DFT results

We ran DD-PBE0 on HSE06 geometries on a substitutional aluminum dopant in cubic diamond (carbon) (charge +1, spin 1, about C3v symmetry, nucleus: C with 4 C at 1.53 to 1.54 Å, 3.73 Å from the atom with the most spin, mean of 6 alike) (remark: probably depends on the cell's size) and found that its isotropic HFCC for ¹³C is 0.99 MHz, its dipolar part of the ¹³C hyperfine interaction, (A∥ − A_iso)/2 is 0.92 MHz and its N↑ − N↓ in the atom's Voronoi cell is 0.011 electrons.

We ran DD-PBE0 on HSE06 geometries on the complex formed by substitutional aluminum on the silicon site and a carbon vacancy defect in 4H-carborundum (No. 186) (4H polytype, charge -2, spin 1/2, on the hexagonal site of Si and the quasi-cubic site of C, about Cs symmetry, nucleus: C with 4 Si at 1.89 to 1.90 Å, 4.82 Å from the atom with the most spin, mean of 2 alike) and found that its isotropic HFCC for ¹³C is 2.97 MHz, its dipolar part of the ¹³C hyperfine interaction, (A∥ − A_iso)/2 is 0.30 MHz and its N↑ − N↓ in the atom's Voronoi cell is 0.003 electrons.